Calculated properties

DFT (r2SCAN) run on Mg6Ni16As7 (space group Fm-3m) finished: C11 = 234 GPa, C12 = 109 GPa, C44 = 59.7 GPa
DFT (r2SCAN) run on Sc2InP (space group R-3m) finished: C11 = 129 GPa, C12 = 39.9 GPa, C13 = 47.2 GPa, C33 = 130 GPa, C44 = 48.4 GPa, C14 = 21.7 GPa
DFT (r2SCAN) run on Ba3MgZn (space group Cmcm, no. 63) finished: C11 = 29.4 GPa, C12 = 7.9 GPa, C13 = 5.3 GPa, C22 = 22.3 GPa, C23 = 7.9 GPa, C33 = 29.2 GPa
DFT (r2SCAN) run on Y6BiP3Se2 (space group C2/m) finished: C46 = -7.4 GPa
r²SCAN+rVV10 run on La6GeSb5 (space group C2/m, no. 12) finished: C44 = 43.0 GPa, C55 = 42.7 GPa, C66 = 29.5 GPa, C15 = -19.2 GPa, C25 = 19.7 GPa, C35 = 0.2 GPa
r²SCAN+rVV10 run on Cd(C4H3N2Cl)2(SCN)2 (space group P-1, no. 2) finished: C11 = 27.6 GPa, C12 = 6.6 GPa, C13 = 10.7 GPa, C22 = 16.9 GPa, C23 = 10.3 GPa, C33 = 25.2 GPa
DFT (r2SCAN) run on AlTa3S6 (space group P63/mcm, no. 193) finished: C11 = 240 GPa, C12 = 65.4 GPa, C13 = 54.4 GPa, C33 = 163 GPa, C44 = 63.8 GPa
r²SCAN+rVV10 run on InAlS3 (space group Cmc21, no. 36) finished: C44 = 4.8 GPa, C55 = 31.2 GPa, C66 = 14.8 GPa
DFT (r2SCAN) run on ordered TiSb0.5P0.5 (space group P63/mmc, no. 194) finished: C11 = 195 GPa, C12 = 72.7 GPa, C13 = 88.5 GPa, C33 = 202 GPa, C44 = 115 GPa
r²SCAN+rVV10 run on C12H11NO3S2 (space group P21, no. 4) finished: C11 = 14.9 GPa, C12 = 8.6 GPa, C13 = 5.5 GPa, C22 = 18.7 GPa, C23 = 9.2 GPa, C33 = 14.5 GPa
DFT (r2SCAN) run on PuMn2 (space group R-3m, no. 166) finished: C11 = 138 GPa, C12 = 25.5 GPa, C13 = 23.8 GPa, C33 = 126 GPa, C44 = 42.9 GPa, C14 = 8.0 GPa
r²SCAN+rVV10 run on Yb(OH)2Cl (space group Pnma, no. 62) finished: C11 = 97.3 GPa, C12 = 42.7 GPa, C13 = 20.2 GPa, C22 = 162 GPa, C23 = 56.9 GPa, C33 = 110 GPa
r²SCAN+rVV10 run on AuAsTe2 (space group P2, no. 3) finished: C11 = 47.4 GPa, C12 = 14.6 GPa, C13 = 23.5 GPa, C22 = 29.8 GPa, C23 = 20.1 GPa, C33 = 79.3 GPa
r²SCAN+rVV10 run on C14H18N12NiO8 (space group P-1, no. 2) finished: C45 = -5.5 GPa, C46 = 1.2 GPa, C56 = 2.5 GPa
DFT (r2SCAN) run on Ta2Ir2InSb (space group I-42d) finished: C11 = 292 GPa, C12 = 146 GPa, C13 = 147 GPa, C33 = 290 GPa, C44 = 84.9 GPa, C66 = 85.7 GPa
r²SCAN+U run on InCr(BO3)2 (space group R-3) finished: C11 = 395 GPa, C12 = 144 GPa, C13 = 123 GPa, C33 = 231 GPa, C44 = 87.6 GPa, C14 = 30.6 GPa